DFT results

With HSE12, we obtain for PtS6Sn2 (C2/m) a calculated E_g^dir of 2.780 eV.
With HSE06, we obtain for Bi2RhY (100) (P4/nmm) (slab thickness = 6.8 Å) (remark: doubtful) a calculated E_g^dir of 0.472 eV.
With PBEsol, we obtain for AsCsH2 (010) (Cm) (slab thickness = 11.9 Å) a calculated E_g^dir of 1.931 eV.
Calculations on AlIn2PSb2 (100) (I-4m2) (slab thickness = 6.6 Å) with HISS+SOC yield a calculated E_g^dir of 1.260 eV.